First-principles data

We ran r2SCAN+D4 on S3Cl [C2] and found that its density is 1.99 g/cm³ and its energy above competing phases is 14 meV/atom. We ran HSE06 hybrid DFT on defect chalcopyrite Al2HgSe4 and found that its calculated band gap is 2.46 eV. When Al5NiSc3 [Imma] is calculated with r2SCAN meta-GGA, the density is 3.56 g/cm³, the energy above competing phases is -1 meV/atom, the cohesive energy is 4.44 eV/atom and the states at Fermi level is 0.70 per eV per atom. We ran r2SCAN meta-GGA on lanthanum fluoride sulfide [P4/nmm] and found that its formation energy is -3.46 eV/atom. When Sn2FeLa [P4/nmm] is calculated with r2SCAN meta-GGA, the volume is 26.0 Å³/atom. We ran HSEsol on CsCdSb [P4/nmm] and found that its net magnetic moment is 0.00 μB/atom. When Fe2Tl7F11 [Pm] is calculated with DFT (PBEsol), the volume is 17.9 Å³/atom. We ran r2SCANh on CdSrSe2 [R-3m] and found that its formation energy is -1.51 eV/atom. We ran DFT (PBE) on InPtPdDy [P4/nmm] and found that its volume is 19.7 Å³/atom. When ordered Ba0.5Sr0.5At2 [Pm] is calculated with r2SCAN meta-GGA, the calculated band gap is 3.27 eV. When PdCs2Sb2 [I4/m] is calculated with HSE06 hybrid DFT, the calculated least direct gap is 1.19 eV. When Ag2BaSe2 [P-3m1] is calculated with r2SCAN+rVV10, the volume is 26.2 Å³/atom. We ran r2SCAN meta-GGA on Ag2Li4Sb4S9 [C2/m] and found that its volume is 22.9 Å³/atom. We ran r2SCAN meta-GGA on orthorhombic dicalcium silicide and found that its density is 2.18 g/cm³ and its cohesive energy is 3.49 eV/atom. Experimentally, it has a density of 2.17 g/cm³ (PbCl2 type). When LaTlF4 [I41/amd] is calculated with r2SCAN+rVV10, the shear modulus is 19 GPa and the Young's modulus is 52 GPa. We ran r2SCAN+U+rVV10 on VCrTeBr3 [Pmc21] and found that its volume is 25.8 Å³/atom.